First-principles data

r2SCAN meta-GGA run on low cristobalite (SiO2), zinc replacing silicon (Zn_Si), 1 out of 8 finished: theoretical widest gap near the Fermi level = 4.795 eV, theoretical gap between filled and empty levels = 0.325 eV; vs observed: undoped SiO2 (phase not stated): band gap = 9.0 eV (300 K)
DFT (PBEsol) run on H2Al2TeSeO10 (space group C2, no. 5) finished: mean electronic relative permittivity = 3.377, long-wavelength refractive index (mean over directions) = 1.837
HISS run on Sc4Pt2AgZn (space group R-3m, no. 166), (11-20) slab, 4.7 Å thick finished: work function = 3.62 eV
MS0 run on Y6Si2AsTe3 (space group P-1, no. 2), neutral yttrium monovacancy (V_Y) (next to 3 Si and 3 Te), 36 atoms per supercell, pure elements as reference (remark: doubtful: it includes the strain energy of another functional's geometry) finished: formation energy = 4.41 eV